Calculated properties

We ran GGA-PBEsol on orthorhombic Pb8 S3 Se5 [Pmm2, orthorhombic] and found that its energy relative to the Pm order is -1.183 meV/atom.
When monoclinic Mg4 S1 Se3 [Cc, monoclinic] is calculated with MACE-MPA-0 (machine-learned potential), the energy relative to the Pm order is -0.159 meV/atom.
We ran PET-OMat-S (machine-learned potential) on orthorhombic Al1 As1 Ga2 In1 P3 [Ima2, orthorhombic] and found that its energy relative to the Pm order is -6.444 meV/atom.
We ran GFN1-xTB (tight binding) on Pb2SeTe [P2/m] (P4/mmm order) and found that its energy relative to the Pm order is 51.29 meV/atom.
We ran GFN1-xTB (tight binding) on monoclinic Bi3 Sb1 Te6 [C2/m, monoclinic] and found that its energy relative to the Pm order is -5.461 meV/atom.
When triclinic O5 Sb1 Ta1 [P1, triclinic] (P1-ordered, unlike-pair fraction 67%) is calculated with BLYP (remark: doubtful: it includes the strain energy of another functional's geometry), the energy relative to the Pm order is -14.38 meV/atom.
When triclinic Ge4 S1 Se3 [P-1, triclinic] is calculated with DFT-LDA (remark: doubtful: it includes the strain energy of another functional's geometry), the energy relative to the Pm order is -0.382 meV/atom.
When orthorhombic Cd2 S1 Se1 [Pmc2_1, orthorhombic] (Pmc21-ordered, unlike-pair fraction 67%) is calculated with Stillinger-Weber (force field), the energy relative to the Pm order is -1.216 meV/atom.